Calculations on tetragonal AlInCdTe4 (space group #82) (temperature: 900, carriers: electrons, doping: 19) with strained cells' stresses (r2SCAN+rVV10) yield a P-wave modulus M as provided to AMSET of 54 GPa.

With r2SCAN, we obtain for the (20-25) surface of Ho2RuZn3 (space group R-3m) an E_surf of 1.5 J/m2.

Calculations on KAg3Al2 (space group Cmcm) with r2SCAN yield a magnetic moment per atom of 0.0 μB per atom.

With r2SCAN, we obtain for tetragonal InPtGe (space group #129) a hyperbolic bandwidth of 0.00 eV, a chroma √(a*² + b*²) of 10, a L* of 82.5, an a* (+ red, − green) of 3, a b* color value (+ yellow, − blue) of 9 and a minimum plasma energy over polarizations of 5.53 eV.